Within r²SCAN+D3(BJ), rhombohedral InGaNAs (11-20) [R3m, rhombohedral] (3.7 Å thick film) is found to have a surface energy σ of 0.4 J/m2.
Within HSE06, a neutral Ge vacancy (V_Ge) (site 1 of 3) in tetragonal Ca2NbPt3Ge4 [P-4m2, tetragonal] (30-atom supercell, referenced to the pure elements) (remark: doubtful: it includes the strain energy of another functional's geometry) is found to have an E_form of 1.1 eV.
Within WC, rhombohedral Sc4Ru3Ga (10-10) [R-3m, rhombohedral] (5.2 Å thick film) is found to have a workfunction of 3.1 eV.
Within r²SCAN+D4, O-site As (As_O) (site 1 of 3) in α-lanthanum metaborate (1 in every 36 substituted) is found to have a calculated energy separation between the highest filled and lowest empty states of 1.756 eV.
Ti-site Nb (Nb_Ti) in tetragonal TiTaSn4 [I4/mcm, tetragonal] (1 in every 4 substituted) was studied in PBEsol, where its electronic density of states near the Fermi level (within about 0.4 eV) equals 0.664 states/eV per atom.
orthorhombic Cs2PdH2 [Pnnm, orthorhombic] was studied in HSE06, where its calculated largest gap near E_F equals 2.563 eV and its calculated energy separation between the highest filled and lowest empty states equals 2.563 eV.
Ti-site Ag (Ag_Ti) in tetragonal TiNbCo4Al2 [P-4m2, tetragonal] (1 in every 4 substituted) was studied in PBEsol (remark: doubtful), where its substitution energy E_sub equals 1.3 eV.
Within rev-vdW-DF2, the (001) surface of AuSn5P4 [I4/mmm] (13.8 Å film) (remark: doubtful: it includes the strain energy of another functional's geometry) is found to have a surface energy σ of 0.5 J/m2.
A 2D sheet of monoclinic tin selenide [P21/m, monoclinic] (number of layers: 2) was studied in PBEsol (remark: doubtful: the cells may differ in a second way, such as a distortion that only some of them made, so their differences needn't come from the stated change), where its reciprocal of the direction-averaged inverse hole effective mass equals 0.263 m_e.
The (010) surface of CdZn4S2Te3 [Cm] (4.2 Å film) was studied in HSE06, where its calculated E_gap equals 3.3 eV.
As-site Se (Se_As) (site 1 of 3) in monoclinic Ga3B3NAs5 [P2, monoclinic] (1 in every 10 substituted) was studied in r2SCAN, where its lattice parameter a equals 5.064 Å, its length of lattice vector b equals 5.196 Å, its lattice constant c equals 7.971 Å, its average distance from the dopant site to its 4 nearest neighbors equals 2.519 Å and its relative change in mean atomic volume equals 2.428 %.
Within MS-PBEl, monoclinic CdBiS2Cl [C2/m, monoclinic] is found to have a CBM effective mass of 0.37 m_e.
Within MACE-MPA-0 (machine-learned potential), Mg substituting for V in V2Cl3Br3 [P-62m] (1 in 6) (remark: doubtful: it includes the strain energy of another functional's geometry) is found to have a substitution energy E_sub of -1.1 eV.
Within TASK, tetragonal HfAsP (100) [P4/nmm, tetragonal] (14.3 Å thick film) is found to have an electronic density of states near the Fermi level (within about 0.2 eV) of 0.273 states/eV per atom.
Within PBEsol, a neutral F vacancy (V_F) (next to 1 Ni) in a sheet of NiBi2F8 (periodic cell with 33 atoms) is found to have a net μ_spin per cell of 5 Bohr magnetons and a largest local magnetic moment (spin contribution) of 1.520 Bohr magnetons.
PdPtS4 [Fdd2] was studied in vdW-DF3-opt1 (remark: doubtful: it includes the strain energy of another functional's geometry), where its ΔE_f equals -0.3 eV atom⁻¹.
Within HSE06, orthorhombic Fe2Co5Ge (100) [Pbam, orthorhombic] (4.9 Å thick film) is found to have a net magnetization of 1.9 μ_B/atom.
Al-site In (In_Al) in tetragonal BaZn2AlSn [I4mm, tetragonal] (1 in every 5 substituted) was studied in r2SCAN, where its electronic density of states near the Fermi level (within about 0.4 eV) equals 0.325 states/eV per atom.
Within r2SCAN, tetragonal VMn5Ga4 (110) [P4/mmm, tetragonal] (4.0 Å thick film) (remark: doubtful: it includes the strain energy of another functional's geometry) is found to have a surface energy σ of 1.2 J/m2.
Within r2SCAN, monoclinic Mg2PtAg3O6 (100) [C2/m, monoclinic] (7.6 Å thick film) is found to have a calculated E_gap of 0.0 eV.
A neutral Ba vacancy (V_Ba) in tetragonal BaPtIrGe2 [I-4m2, tetragonal] (periodic cell with 25 atoms) was studied in HSE06, where its electronic density of states near the Fermi level (within about 0.4 eV) equals 0.245 states/eV per atom.
Within HSE12s, tetragonal MgInAl (100) [P4/nmm, tetragonal] (7.7 Å thick film) is found to have a calculated E_gap of 0.0 eV.
Within r2SCAN, neutral H at an interstitial site (H_i) in rhombohedral Y8PtSe3S4 [R-3m, rhombohedral] (periodic cell with 32 atoms) is found to have an electronic density of states near the Fermi level (within about 0.4 eV) of 0.407 states/eV per atom.
A neutral Sn vacancy (V_Sn) in monoclinic Au5Sn2Sb2 [C2/m, monoclinic] (periodic cell with 27 atoms) was studied in PBEsol, where its electronic density of states near the Fermi level (within about 0.4 eV) equals 0.381 states/eV per atom.